Q: What does PET-OMat-S (machine-learned potential) give for HfNb3CN3 (Amm2)?
A: The bulk modulus B_0 is 260 GPa.